Calculations on Y2MnCoSi2 [P4/nmm] with DFT-r2SCAN yield a computed band-gap energy of 0.0 eV.
Calculations on Ca4LaC2 [I4/mmm] with DFT-r2SCAN yield a computed band-gap energy of 0.0 eV.
Calculations on CsLiPtSe3 [P63/mmc] with vdW-DF-cx yield a density ρ of 5.83 g/cc and an energy relative to competing phases of 208 meV atom⁻¹.
With DFT-r2SCAN, we obtain for NiCoO(PO4) [C2/c] a ΔEf of -1.8 eV/atom.
Calculations on MnBe2 [P63/mmc] with DFT-r2SCAN yield a bulk modulus B0 of 101 GPa.
With DFT-r2SCAN, we obtain for Y12Ga7 [Im-3] a ΔEf of -0.5 eV/atom.
With r2SCAN, on the structure from r2SCANh, we obtain for ZnBe2MoN4 [I-4] an electronic contribution to the dielectric constant (r2SCAN) of 6.87.
Calculations on La2VMoO6 [P21/c] with r2SCAN+U yield a largest site-resolved magnetic moment of 1.62 μ_B, a spontaneous magnetization of 0.00 T and an E(lowest non-FM order) − E(FM) of -61 meV per magnetic atom.
With DFT-r2SCAN, we obtain for USi [Pnma] an average volume per atom of 18 Å3/atom.
Calculations on Hg3Si5Te12 [R3] (treated as non-magnetic) with DFT-PBE yield a ΔEf of -0.1 eV/atom.
With DFT-HSE06, we obtain for RaCuScSe2S [Cmcm] a ΔEf of -1.7 eV/atom.
With DFT-PBE, we obtain for UTcRuGa [F-43m] a largest site-resolved magnetic moment of 0.84 μ_B, a spontaneous magnetization of 0.12 T, an absolute DOS spin polarization at EF of 64 % and an E(lowest non-FM order) − E(FM) of 13 meV per magnetic atom.